First-principles data

hydroxylated (-111) facet of m-HfO2 bearing 2.3 terminal and 2.3 bridging OH groups plus 2.3 adsorbed H2O per nm², surface Hf atom (bonded to 6 O, and to Cl of the adsorbate; 2.0 Å below the adsorbate-free surface's top heavy atom) beside intact adsorbed HfCl4, coverage 0.76 per nm² | r2SCAN ΔSCF on r2SCAN+rVV10 geometries (remark: its lab check passed, but had no case like this; a bond of the surface opens; less sure for a transition metal in a compound) | ΔBE(Hf 4f7/2) vs. the substrate peak: 0.35 eV | initial-state Hf 4f7/2 chemical shift referenced to the substrate signal: 0.29 eV | ΔBE_final(Hf 4f7/2) vs. substrate peak: 0.06 eV